Simulation summary

- c-boron nitride, N self-interstitial, charge 0, spin 1/2, about D2 symmetry, nucleus: B with 4 N at 1.56 to 1.58 Å, 2.87 Å from the atom with the most spin, mean of 4 alike: DD-PBE0 on HSE06 geometries isotropic component of the boron-11 hyperfine interaction -0.36 MHz, b(¹¹B) (A∥ = a + 2b) 0.71 MHz, nuclear quadrupole coupling constant of ¹¹B -0.14 MHz, spin-up minus spin-down electron count in the atom's Voronoi cell 0.000 electrons
- diamond cubic silicon (space group Fd-3m), complex of a substitutional Al dopant and a substitutional B dopant, charge -1, spin 1/2, about C3v symmetry, nucleus: B with 3 Si at 2.04 Å and 1 Al at 2.28 Å, part of the defect and with the most spin: DFT-HSE06 (remark: probably depends on the cell's size; in a test radical the isotropic part was over 25% off the all-electron value) isotropic component of the boron-11 hyperfine interaction 17.6 MHz, b(¹¹B) (A∥ = a + 2b) 15.5 MHz
- alpha-quartz silicon dioxide (space group P3221), complex of Si-site B and Si-site C, charge 0, spin 1/2, about C1 symmetry, nucleus: B with 3 O at 1.36 to 1.37 Å, part of the defect, 3.97 Å from the atom with the most spin: r2SCAN on HSE06 geometries (remark: in a test radical the isotropic part was over 25% off the all-electron value) isotropic component of the boron-11 hyperfine interaction 0.01 MHz, b(¹¹B) (A∥ = a + 2b) 0.36 MHz
- 4H-silicon carbide, B in an interstitial position, 4H polytype, charge 0, spin 1/2, about Cs symmetry, nucleus: B with 1 C at 1.39 Å and 2 Si at 1.87 to 1.90 Å, part of the defect, 1.39 Å from the atom with the most spin: DFT-HSE06 (remark: this charge is never the stable one; in a test radical the isotropic part was over 25% off the all-electron value) isotropic component of the boron-11 hyperfine interaction -20.8 MHz, b(¹¹B) (A∥ = a + 2b) 7.15 MHz
- zinc-blende SiGe (space group F-43m), B on Si's site next to a vacancy of Si, an ordered alloy, charge 0, spin 1/2, about Cs symmetry, nucleus: B with 4 Ge at 2.07 to 2.18 Å, part of the defect, 6.01 Å from the atom with the most spin: DD-PBE0 on HSE06 geometries isotropic component of the boron-11 hyperfine interaction 0.76 MHz, b(¹¹B) (A∥ = a + 2b) 0.57 MHz, nuclear quadrupole coupling constant of ¹¹B 0.51 MHz, spin-up minus spin-down electron count in the atom's Voronoi cell 0.006 electrons
- wurtzite GaN (space group P63mc), B on Ga's site next to a vacancy of Ga, charge 0, spin 3/2, about C1 symmetry, nucleus: B with 4 N at 1.60 to 1.66 Å, part of the defect, 1.6 Å from the atom with the most spin: PBEsol on HSE06 geometries isotropic component of the boron-11 hyperfine interaction -5.74 MHz, b(¹¹B) (A∥ = a + 2b) 0.79 MHz, nuclear quadrupole coupling constant of ¹¹B -0.28 MHz, spin-up minus spin-down electron count in the atom's Voronoi cell -0.005 electrons
- beta-silicon nitride, complex of Si-site B and Si-site P, charge +1, spin 1/2, about C1 symmetry, nucleus: B with 4 N at 1.56 to 1.71 Å, part of the defect, 1.71 Å from the atom with the most spin: PBEsol on HSE06 geometries isotropic component of the boron-11 hyperfine interaction -9.55 MHz, b(¹¹B) (A∥ = a + 2b) 1.21 MHz, spin-up minus spin-down electron count in the atom's Voronoi cell -0.006 electrons
- disilicon dinitride oxide (Si2N2O) (space group Cmc21), complex of Si-site B and H in an interstitial position, charge -1, spin 1/2, about C1 symmetry, nucleus: B with 1 O at 1.48 Å and 3 N at 1.59 to 1.61 Å, part of the defect, 2.97 Å from the atom with the most spin: r2SCAN on HSE06 geometries (remark: this charge is never the stable one; in a test radical the isotropic part was over 25% off the all-electron value) isotropic component of the boron-11 hyperfine interaction -0.78 MHz, b(¹¹B) (A∥ = a + 2b) 0.86 MHz
- diamond-cubic germanium (space group Fd-3m), complex of a substitutional B dopant and a monovacancy, at the measured lattice, charge 0, spin 1/2, about Cs symmetry, nucleus: B with 3 Ge at 2.08 Å, part of the defect, 4.39 Å from the atom with the most spin: DD-PBE0 on HSE06 geometries (remark: sensitive to the k-mesh) isotropic component of the boron-11 hyperfine interaction 2.66 MHz, b(¹¹B) (A∥ = a + 2b) 0.52 MHz, nuclear quadrupole coupling constant of ¹¹B 3.04 MHz, spin-up minus spin-down electron count in the atom's Voronoi cell 0.008 electrons